1. bare Cu(111), ordered monolayer of the thiol C8H18S (R-SH → RS* + ½ H2, R = octyl), 5.21 molecules per nm², 2 per cell: BEEF-vdW on rev-vdW-DF2 geometries (remark: not checked against measurements) work function of the uncoated surface 4.99 eV